- the gas-phase abstraction SiH(CH3)3 + CF3 → Si(CH3)3 + CHF3: PBE0-D3(BJ)//ωB97X-D3(BJ) reaction enthalpy ΔH_r (298 K) -50.2 kJ mol⁻¹
- the gas-phase protolysis Al(CH3CH(CH3)O)(CH3)2 + HBr → Al(CH3)2Br + CH3CH(CH3)OH: ωB97M-V//ωB97X-D3(BJ) reaction enthalpy ΔH_r (298 K) -25.6 kJ mol⁻¹, reaction Gibbs free energy (T = 100 °C, p = 1 bar) -33.1 kJ mol⁻¹, reaction Gibbs free energy (T = 200 °C, p = 1 bar) -35.9 kJ mol⁻¹, reaction Gibbs free energy (T = 300 °C, p = 1 bar) -38.7 kJ mol⁻¹, reaction Gibbs free energy (T = 400 °C, p = 1 bar) -41.5 kJ mol⁻¹
- the gas-phase addition Mo((CH3)3CN)2Cl2 + N2H4 → Mo((CH3)3CNH)((CH3)3CN)(NH2NH)Cl2: ωB97M-V//ωB97X-D3(BJ) (remark: not checked against measurements) reaction enthalpy ΔH_r (298 K) -70.5 kJ mol⁻¹, reaction Gibbs free energy (T = 100 °C, p = 1 bar) 2.3 kJ mol⁻¹, reaction Gibbs free energy (T = 200 °C, p = 1 bar) 21.4 kJ mol⁻¹, reaction Gibbs free energy (T = 300 °C, p = 1 bar) 40.2 kJ mol⁻¹, reaction Gibbs free energy (T = 400 °C, p = 1 bar) 58.8 kJ mol⁻¹
- gas-phase ligand exchange between Mo(CH2CHCH2)4 and AlCl3 to form Mo(CH2CHCH2)3Cl and Al(CH2CHCH2)Cl2: r2SCAN-D4//ωB97X-D3(BJ) (remark: not checked against measurements) reaction enthalpy ΔH_r (298 K) 64.0 kJ mol⁻¹
- gas-phase addition MoO2(acac)2 + BH3 → MoH(O)(BH2O)(acac)2, acac: acetylacetonate: PW6B95-D3(BJ)//ωB97X-D3(BJ) (remark: not checked against measurements) reaction enthalpy ΔH_r (298 K) -63.5 kJ mol⁻¹
- gas-phase ligand exchange between InF3 and SiH2I2 to form InF2I and SiH2FI: PW6B95-D3(BJ)//ωB97X-D3(BJ) (remark: not checked against measurements) reaction enthalpy ΔH_r (298 K) -150.8 kJ mol⁻¹
- gas-phase formation of SiF3SCH3 and HF from SiF4 and CH3SH by protonolysis: PW6B95-D3(BJ)//ωB97X-D3(BJ) reaction enthalpy ΔH_r (298 K) 87.3 kJ mol⁻¹
- gas-phase ligand exchange between IrH2F4 and BH3 to form IrH3F3 and BH2F: ωB97M-V//ωB97X-D3(BJ) (remark: not checked against measurements; a species has a lower, rearranged form; strong spin-orbit coupling is left out; a species is a high-lying quartet, not what would really form) reaction enthalpy ΔH_r (298 K) -79.9 kJ mol⁻¹, reaction Gibbs free energy (T = 100 °C, p = 1 bar) -88.3 kJ mol⁻¹, reaction Gibbs free energy (T = 200 °C, p = 1 bar) -90.2 kJ mol⁻¹, reaction Gibbs free energy (T = 300 °C, p = 1 bar) -91.9 kJ mol⁻¹, reaction Gibbs free energy (T = 400 °C, p = 1 bar) -93.6 kJ mol⁻¹
- gas-phase formation of SiH3OOH and HN(CH3)2 from SiH3N(CH3)2 and H2O2 by protonolysis: r2SCAN-D4//ωB97X-D3(BJ) reaction enthalpy ΔH_r (298 K) -34.4 kJ mol⁻¹
- vapor-phase oxidative addition (OA) step IrCl(CO)3 + SiH2Cl2 → Ir(SiH2Cl)Cl2(CO)3: PW6B95-D3(BJ)//ωB97X-D3(BJ) (remark: the same calculation in ωB97M-V missed its lab check on transition metals' reaction enthalpies) reaction enthalpy ΔH_r (298 K) 25.9 kJ mol⁻¹
- gas-phase formation of MoClI3 and HI from MoI4 and HCl by protonolysis: PW6B95-D3(BJ)//ωB97X-D3(BJ) (remark: the same calculation in ωB97M-V missed its lab check on transition metals' reaction enthalpies) reaction enthalpy ΔH_r (298 K) 11.7 kJ mol⁻¹
- vapor-phase abstraction reaction of Ga(C2H5)3 with bromine atoms producing Ga(CH3CH)(C2H5)2 and HBr: ωB97M-V//ωB97X-D3(BJ) reaction enthalpy ΔH_r (298 K) 32.9 kJ mol⁻¹, reaction Gibbs free energy (T = 100 °C, p = 1 bar) 20.0 kJ mol⁻¹, reaction Gibbs free energy (T = 200 °C, p = 1 bar) 16.2 kJ mol⁻¹, reaction Gibbs free energy (T = 300 °C, p = 1 bar) 12.4 kJ mol⁻¹, reaction Gibbs free energy (T = 400 °C, p = 1 bar) 8.5 kJ mol⁻¹
- gas-phase ligand exchange between PtHCl(CO)2 and SiH4 to form PtH2(CO)2 and SiH3Cl: r2SCAN-D4//ωB97X-D3(BJ) (remark: not checked against measurements) reaction enthalpy ΔH_r (298 K) -42.0 kJ mol⁻¹
- gas-phase formation of W(CH3O)2Br3 and HBr from W(CH3O)Br4 and CH3OH by protonolysis: ωB97M-V//ωB97X-D3(BJ) (remark: this method missed its lab check on transition metals' reaction enthalpies; strong spin-orbit coupling is left out) reaction enthalpy ΔH_r (298 K) -32.9 kJ mol⁻¹, reaction Gibbs free energy (T = 100 °C, p = 1 bar) -24.2 kJ mol⁻¹, reaction Gibbs free energy (T = 200 °C, p = 1 bar) -21.9 kJ mol⁻¹, reaction Gibbs free energy (T = 300 °C, p = 1 bar) -19.6 kJ mol⁻¹, reaction Gibbs free energy (T = 400 °C, p = 1 bar) -17.5 kJ mol⁻¹
- the gas-phase ligand exchange Sc(Me-amd)Cp2 + AlCl3 → ScCp2Cl + Al(Me-amd)Cl2, Me-amd: N,N'-dimethylacetamidinate: ωB97M-V//ωB97X-D3(BJ) (remark: not checked against measurements) reaction enthalpy ΔH_r (298 K) -85.1 kJ mol⁻¹, reaction Gibbs free energy (T = 100 °C, p = 1 bar) -88.4 kJ mol⁻¹, reaction Gibbs free energy (T = 200 °C, p = 1 bar) -89.2 kJ mol⁻¹, reaction Gibbs free energy (T = 300 °C, p = 1 bar) -89.8 kJ mol⁻¹, reaction Gibbs free energy (T = 400 °C, p = 1 bar) -90.4 kJ mol⁻¹
- the gas-phase protolysis PtF6 + CH3OH → Pt(CH3O)F5 + HF: CCSD(T)//ωB97X-D3(BJ) (remark: the same calculation in ωB97M-V missed its lab check on transition metals' reaction enthalpies; a species has a lower, rearranged form; strong spin-orbit coupling is left out) reaction enthalpy ΔH_r (298 K) -154.9 kJ mol⁻¹
- gas-phase reaction CH2CNCCH → CH2CN + CHC: RPBE//PBE0-D3(BJ) (remark: not checked against measurements) heat of reaction, ΔH, at 298 K 353.4 kJ mol⁻¹
- gas-phase protolysis MoHCp2(OH) + H2O → MoCp2(OH)2 + H2: r2SCAN-D4//ωB97X-D3(BJ) (remark: the same calculation in ωB97M-V missed its lab check on transition metals' reaction enthalpies) reaction enthalpy ΔH_r (298 K) 3.7 kJ mol⁻¹
- the gas-phase ligand exchange TaCl5 + In(CH3)3 → Ta(CH3)Cl4 + In(CH3)2Cl: r2SCAN-D4//ωB97X-D3(BJ) (remark: not checked against measurements) reaction enthalpy ΔH_r (298 K) -33.2 kJ mol⁻¹
- gas-phase abstraction from Hf(CH3O)4 by OH to form Hf(CH3O)3(HCHO) and H2O: r2SCAN-D4//ωB97X-D3(BJ) (remark: the same calculation in ωB97M-V missed its lab check on transition metals' reaction enthalpies) reaction enthalpy ΔH_r (298 K) -105.5 kJ mol⁻¹
- gas-phase oxidative addition Ru(CH3)Cp(CO) + Cl2 → Ru(CH3)CpCl2(CO): PW6B95-D3(BJ)//ωB97X-D3(BJ) (remark: the same calculation in ωB97M-V missed its lab check on transition metals' reaction enthalpies) reaction enthalpy ΔH_r (298 K) -252.8 kJ mol⁻¹
- gas-phase formation of InFI2 and HF from InF2I and HI by protonolysis: CCSD(T)//ωB97X-D3(BJ) reaction enthalpy ΔH_r (298 K) -89.7 kJ mol⁻¹
- gas-phase ligand exchange between Ga(CH3)F2 and Al(CH3)3 to form Ga(CH3)2F and Al(CH3)2F: PW6B95-D3(BJ)//ωB97X-D3(BJ) (remark: not checked against measurements) reaction enthalpy ΔH_r (298 K) -98.6 kJ mol⁻¹
- the gas-phase ligand exchange BHCl2 + SiH4 → BH2Cl + SiH3Cl: r2SCAN-D4//ωB97X-D3(BJ) (remark: not checked against measurements) reaction enthalpy ΔH_r (298 K) 7.2 kJ mol⁻¹